pristine Cu(111), ordered monolayer of C6H6O (R-OH → RO* + ½ H2, R = phenyl), 3.64 molecules per nm², 1 per cell; optB88-vdW on rev-vdW-DF2 geometries (remark: not checked against measurements; noisy by about 0.05 eV); bare-surface work function Φ$_0$: 5.08 eV